crystal; space group; functional; remark; ΔH_f [eV per atom]; experiment
Mg2SnGeO4; Pm; PBE+D3(BJ); -; -1.69; -
BaSrIn2O5; Cm; PBE; -; -2.07; -
Hf4ZrSe10; C2/m; PET-OMAD-S+D3(BJ) (machine-learned potential); -; -1.31; -
TiGe2O6; C2; PBEsol; -; -2.15; -
HfZr3C4; Cmmm; PBEsol; doubtful: it includes the strain energy of another functional's geometry; -0.95; -
K3Au3Sb2; R-3m; r²SCAN+D4; doubtful: it includes the strain energy of another functional's geometry; -0.50; -
HfSnS2Se2; P2/m; r²SCAN+rVV10; doubtful: it includes the strain energy of another functional's geometry; -1.08; -
CdZnS2; P3m1; PET-OMat-S (machine-learned potential); -; -0.70; -
Sn3GeSi2; Imm2; PBE; -; 0.13; -
fluorite-type BaF2; -; WC; -; -4.06; formation enthalpy -1207.1 kJ/mol (298 K)
Pt3CuAl4; R3; PET-OMAD-S (machine-learned potential); -; -0.86; -
Ag2GaSn; P-6m2; PBE; -; 0.06; -
NbWO4; Cm; PBE; doubtful: it includes the strain energy of another functional's geometry; -2.03; -
SiGe; R3m; PET-OMat-S (machine-learned potential); -; 0.02; -
Ti2MoWGe4Si4; C2; PET-MAD-S 1.6 (machine-learned potential); -; -0.28; -
Ge3SSeTe; P3m1; AM05; doubtful: it includes the strain energy of another functional's geometry; -0.17; -